Compound & Space group & Functional & Remark & ΔE$_{mix}$ vs. P4/mmm Cs$_2$AgF$_5$ and P4/mmm K$_2$AgF$_5$ [meV atom⁻¹] \\
\hline
CsKAgF$_5$ & Pmmm & LDA & doubtful: the cell and its end members may not have kept one structure & -1.859 \\